Within PBE0-D3(BJ) on r2SCAN+rVV10 geometries, one He atom in non-crystalline Y2Si2O7 (at one cell's bottleneck, in a ring of 3 Y and 3 O atoms, centred 1.88 Å from the nearest atom of the undisturbed glass, closest contact He to O 2.09 Å) (remark: not checked against measurements; a learned potential made the glass; bonds of the glass change) is found to have a permeation activation energy EP (maximum along the most favorable pathway through the glass, measured from the free gas) of 1.11 eV and an energy barrier for diffusion along the easiest path through the glass (highest point minus lowest-energy site) of 1.07 eV.

Within r2SCAN+rVV10, one H2O molecule in non-crystalline GeSe2 (in the limiting constriction of one cell, whose centre lies 2.38 Å from the nearest atom of the undistorted network, shortest contact 2.55 Å for H···Se) (remark: not checked against measurements; a learned potential made the glass) is found to have a permeation activation energy EP (maximum along the most favorable pathway through the glass, measured from the free gas) of 0.04 eV, an energy barrier for diffusion along the easiest path through the glass (highest point minus lowest-energy site) of 0.60 eV and a zero-point energy correction to the permeation barrier of 0.05 eV.

Within r2SCAN on r2SCAN+rVV10 geometries, one He atom in Si-rich hydrogenated amorphous silicon nitride (a-SiN:H, 13 at.% H, Si52N56H16 supercell) (at one cell's bottleneck, in a ring of 4 Si and 4 N atoms, centred 1.87 Å from the nearest atom of the undisturbed glass, closest contact He to N 2.01 Å) (remark: not checked against measurements; the glass is a bond-switching model) is found to have a permeation activation energy EP (maximum along the most favorable pathway through the glass, measured from the free gas) of 2.11 eV and an energy barrier for diffusion along the easiest path through the glass (highest point minus lowest-energy site) of 2.10 eV.

One N2 molecule in BSG dielectric containing four boron atoms per 15 silicon atoms (represented by Si30B8O72) (at one cell's bottleneck, in a ring of 9 Si, 1 B and 10 O atoms, centred 1.98 Å from the nearest atom of the undisturbed glass, closest contact N to B 2.50 Å) was studied in rev-vdW-DF2 on r2SCAN+rVV10 geometries (remark: not checked against measurements; the glass is a bond-switching model), where its permeation activation energy EP (maximum along the most favorable pathway through the glass, measured from the free gas) equals 0.87 eV and its energy barrier for diffusion along the easiest path through the glass (highest point minus lowest-energy site) equals 1.18 eV.

One triplet O2 molecule in non-crystalline ZrSiO4 was studied in rev-vdW-DF2 on r2SCAN+rVV10 geometries (remark: not checked against measurements; a learned potential made the glass; the search can miss sites where the gas takes an electron or reacts; in some cells a lower path may be missing), where its median percolation barrier for permeation through 5 glass cells, each measured from the free gas equals 2.09 eV and its median migration energy Em of 5 model cells (deepest site to the peak of the lowest-barrier path across the glass) equals 1.81 eV.

One N2 molecule in non-crystalline MgAl2O4 was studied in rev-vdW-DF2 on r2SCAN+rVV10 geometries (remark: not checked against measurements; a learned potential made the glass; in some cells a lower path may be missing, or what the saddle joins is unconfirmed, or the top is approximate, as no saddle converged, or the gas is partly an ion, which semilocal DFT favours), where its median percolation barrier for permeation through 5 glass cells, each measured from the free gas equals 3.94 eV.

One N2 molecule in non-crystalline Y2O3 (at one cell's bottleneck, in a ring of 4 Y and 4 O atoms, centred 1.4 Å from the nearest atom of the undisturbed glass, closest contact N to O 2.30 Å) was studied in PBE0-D3(BJ) on r2SCAN+rVV10 geometries (remark: not checked against measurements; a learned potential made the glass; bonds of the glass change; one of the path's saddles is unconfirmed, so the barrier may be too low; a lower path may be missing), where its permeation activation energy EP (maximum along the most favorable pathway through the glass, measured from the free gas) equals 3.49 eV and its energy barrier for diffusion along the easiest path through the glass (highest point minus lowest-energy site) equals 2.88 eV.

Within r2SCAN on r2SCAN+rVV10 geometries, one Kr atom in amorphous Al2SiO5 (at one cell's bottleneck, in a ring of 4 Al, 2 Si and 6 O atoms, centred 1.37 Å from the nearest atom of the undisturbed glass, closest contact Kr to Al 2.60 Å) (remark: not checked against measurements; a learned potential made the glass; bonds of the glass change) is found to have a permeation activation energy EP (maximum along the most favorable pathway through the glass, measured from the free gas) of 4.99 eV and an energy barrier for diffusion along the easiest path through the glass (highest point minus lowest-energy site) of 4.28 eV.

Within rev-vdW-DF2 on r2SCAN+rVV10 geometries, one triplet O2 molecule in non-crystalline Al2O3 (at one cell's bottleneck, in a ring of 5 Al and 5 O atoms, centred 1.92 Å from the nearest atom of the undisturbed glass, closest contact O to Al 2.14 Å) (remark: not checked against measurements; a learned potential made the glass; the search can miss sites where the gas takes an electron or reacts; for the intact gas, which may also react with the glass; the gas is partly an ion, which semilocal DFT favours; some of the gas's spin passes to the glass; a lower path may be missing) is found to have a permeation activation energy EP (maximum along the most favorable pathway through the glass, measured from the free gas) of 3.66 eV and an energy barrier for diffusion along the easiest path through the glass (highest point minus lowest-energy site) of 3.06 eV.